formula & space group & case & method & remark & result \\
\hline
MgSc2Hf & R-3m & neutral Sc_Hf center, 36-atom cell & DFT (r2SCAN) & - & DOS within ~0.4 eV of E_F 1.128 states/eV per atom \\
CSi2Ge & Pmn21 & - & GFN1-xTB (tight binding) & - & DOS within ~0.4 eV of E_F 0.079 states/eV per atom; enthalpy of mixing ΔH_mix from the Pmmn end members CSi3 and CGe3 -94.32 meV per atom \\
ErPdAsP & P4/nmm & - & WC & - & DOS within ~0.4 eV of E_F 2.696 states/eV per atom; spin polarization near the Fermi level -76.46 %; largest local magnetic moment (spin contribution) 2.493 μB \\
La2Ir3ZnGe4 & C222 & - & mBEEF & - & DOS within ~0.4 eV of E_F 0.564 states/eV per atom \\
IrSn & P-3m1 & Sb_Ir center, 1 in 18 & DFT (r2SCAN) & - & DOS within ~0.4 eV of E_F 0.413 states/eV per atom \\
Sr3Mg4La & P4/mmm & - & OFR2 & - & DOS within ~0.4 eV of E_F 0.975 states/eV per atom \\
Sc4Pt2AuAg & R-3m & neutral H_i center, 32-atom cell & r2SCAN+SOC & - & DOS within ~0.4 eV of E_F 0.616 states/eV per atom \\
Ti3AuC & Cmcm & neutral Ti_Au center, 30-atom cell & SOGGA11 & - & DOS within ~0.4 eV of E_F 0.839 states/eV per atom \\
CrMnFeGa & F-43m & - & DFT (LDA) & - & DOS within ~0.4 eV of E_F 1.032 states/eV per atom \\
Y4SnC2Bi & P-6m2 & neutral Y vacancy (site 2 of 2), 32-atom cell & HSEsol & doubtful & DOS within ~0.4 eV of E_F 0.320 states/eV per atom \\
SrPtAl6 & P4/mmm & Pd_Pt center, 1 in 4 & hybrid DFT (HSE06) & - & DOS within ~0.4 eV of E_F 0.243 states/eV per atom \\
ScFe4Al8 & I4/mmm & neutral v_Al center (14-fold site), 26-atom cell & DFT (r2SCAN) & - & DOS within ~0.4 eV of E_F 0.513 states/eV per atom; spin polarization near the Fermi level -37.51 %; M_tot per cell 14 μB; largest local magnetic moment (spin contribution) 2.105 μB \\